First-principles data

When the gas-phase reaction Se(OSiMe3)2 → Se(OSiMe3) + OSiMe3 is calculated with ωB97M-V//PBE0-D3(BJ) (remark: not checked against measurements), the BDE_298 is 293.8 kJ mol⁻¹, the Gibbs free energy of reaction at 298 K and 1 bar is 235 kJ mol⁻¹, the Gibbs free energy of reaction at 500 K and 1 bar is 193 kJ mol⁻¹ and the Gibbs free energy of reaction at 700 K and 1 bar is 151 kJ mol⁻¹.
We ran r2SCAN-D4//PBE0-D3(BJ) on the gas-phase reaction Si(OSiMe3)4 → Si(OSiMe3)3 + OSiMe3 (remark: not checked against measurements) and found that its BDE_298 is 573.6 kJ mol⁻¹.
We ran CCSD(T)//PBE0-D3(BJ) on the gas-phase reaction BCl2(NHMe) → BCl2 + NHMe (remark: not checked against measurements) and found that its BDE_298 is 544.3 kJ mol⁻¹.
We ran PBE0-D3(BJ) on the gas-phase reaction RuCl3 → RuCl2 + Cl (remark: not checked against measurements; spin-orbit coupling is treated only roughly) and found that its BDE_298 is 242.4 kJ mol⁻¹ and its ΔS of reaction at T = 298 K and p = 1 bar is 103 J/(mol K).